Simulation summary

Compound & Symmetry & Functional & Remark & Ratio of bulk to shear moduli (K/G) & Longitudinal wave velocity [km/s] & Shear sound velocity [km/s] & Mean sound speed [km/s] & T_Debye [K] & Minimum lattice thermal conductivity [W m-1 K-1] \\
\hline
NiPd9In2 & P4/mmm, no. 123 & r²SCAN & metallic, and in good metals electrons carry most of the heat & 3.64 & 4.52 & 2.03 & 2.29 & 274 & 0.77 \\